MgRu2V in #225 (at a pressure of 10 GPa) was studied in r2SCAN (remark: without LO-TO splitting), where its ω_max(Γ) equals 386 cm⁻¹.
Within PET-OMat-S (machine-learned potential), IrSi3Y in #107 (remark: without LO-TO splitting) is found to have an ω_max(Γ) of 406 cm⁻¹.